monoclinic Ga2O3, Mg_Ga–C_O pair, charge +2, spin 1/2, on the O site with 3 Ga at a mean 1.91 Å and the Ga site with 6 O at a mean 2.00 Å, about C1 symmetry, nucleus: Ga with 3 O at 1.81 to 1.86 Å and 1 C at 2.01 Å, 2.01 Å from the atom with the most spin
functional: DFT-HSE06
remark: the isotropic part lacks core polarization
⁶⁹Ga A-tensor eigenvalue of least magnitude: 42.5 MHz
gallium-69 hyperfine parameter along the principal axis of second-strongest coupling: 52.4 MHz
largest-magnitude principal value of the ⁶⁹Ga hyperfine tensor: 93.4 MHz

AsGa, Sn_Ga–O_As pair, charge +1, spin 1/2, about C3v symmetry, nucleus: Ga with 1 O at 2.03 Å and 3 As at 2.44 to 2.51 Å, 3.82 Å from the atom with the most spin, mean of 3 alike
functional: DFT-HSE06
remark: this charge is never the stable one; the isotropic part lacks core polarization
⁶⁹Ga A-tensor eigenvalue of least magnitude: -6.51 MHz
gallium-69 hyperfine parameter along the principal axis of second-strongest coupling: -11.8 MHz
largest-magnitude principal value of the ⁶⁹Ga hyperfine tensor: -12.4 MHz

GaN, O_N–Mn_Ga pair, charge +1, spin 2, about Cs symmetry, nucleus: Ga with 4 N at 1.94 to 1.98 Å, 3.13 Å from the atom with the most spin, mean of 2 alike
functional: DFT-HSE06
remark: the isotropic part lacks core polarization
⁶⁹Ga A-tensor eigenvalue of least magnitude: 8.16 MHz
gallium-69 hyperfine parameter along the principal axis of second-strongest coupling: 8.46 MHz
largest-magnitude principal value of the ⁶⁹Ga hyperfine tensor: 10.2 MHz